CoCp2 adsorbed on hydroxylated β-Ga2O3(010), with 5.8 terminal OH and 5.8 bridging OH per nm², molecular adsorption, coverage 0.73 nm⁻² | r2SCAN+rVV10 | closest bonding distance of adsorbate C to surface Ga: 2.65 Å | maximum change in Co–C bond length upon adsorption: 0.053 Å | largest C-C bond length change upon adsorption: 0.027 Å